## monoclinic Cd₅MgS₆ in C2/m
r2SCAN results
remark: doubtful
static k value: 26.6

## triclinic Mo₄Se₅STe₂ in P1
LDA results
remark: doubtful: it includes the strain energy of another functional's geometry
heat of formation: -0.65 eV per atom

## monoclinic BeZnI₂Br₂ in C2
HSE06+BSE results
EB of the lowest-lying direct exciton: 1.155 eV
lowest optically allowed excitonic transition energy: 3.679 eV
real part of the complex refractive index at 589 nm with excitonic effects: 2.038

## trigonal Mg₃Hg₃Se₅Te in P3m1
PBEsol+SOC results
remark: doubtful: it includes the strain energy of another functional's geometry
heat of formation: -0.68 eV per atom

## rhombohedral Li₄CaSb₂ in R-3m
optB88-vdW results
atomic volume: 22.0 Å^3/atom

## orthorhombic K₂Ca₂I₅Br in Amm2
PBEsol results
bulk modulus B0: 17 GPa

## trigonal CoBi₂O₆ in P-31m
r2SCAN results
remark: doubtful: two programs disagree under PBEsol
net magnetization: 0.34 Bohr magnetons per atom

## trigonal PbSiCSn in P3m1
LAK results
average DOS within approximately ±0.2 eV of the Fermi level: 0.306 states/eV per atom
mean magnitude of the group velocity on the Fermi surface: 7.938 10⁵ m/s